With rev-vdW-DF2, we obtain for the band of the wag of CH2 bonded to C and N (one mode per cell) at the reacting site after the step (O)2Hf(NEtMe)2* + H2O → (O)2Hf(NEtMe)(OH)* + HNEtMe (earlier: Hf(NEtMe)4 binds at O-H and loses NEtMe as HNEtMe, then the grafted group loses NEtMe as HNEtMe to another O-H) on a-SiO2 (4.1 OH/nm²) (supercell cross-section 1.5 nm²) (remark: such values missed their lab check in r2SCAN+rVV10; one small patch, and a learned potential made the glass; the product may have lower forms) a harmonic wavenumber of 1331 cm-1.